Simulation summary

ordered BaTe0.75Se0.25S (space group Cm, monoclinic) | rev-vdW-DF2 (remark: doubtful: the cell and its end members may not have kept one structure) | enthalpy of mixing ΔH_mix from the Cmcm end members BaSeS and BaTeS: 4.596 meV atom⁻¹
ordered BaTe0.25Se0.75S (space group Cm, monoclinic) | HSE06+D3 | enthalpy of mixing ΔH_mix from the Cmcm end members BaSeS and BaTeS: 1.299 meV atom⁻¹